First-principles data

crystal & symmetry & system & theory & computed smallest direct gap [eV] \\
\hline
zirconium platinum sulfide (ZrPt$_2$S$_6$) & C2/m & -1.5% strain along [010], no Poisson relaxation & r2SCAN+D3(BJ) & 1.238 \\
Ba2Sc2O5 & P4/mmm & - & r2SCAN & 1.908 \\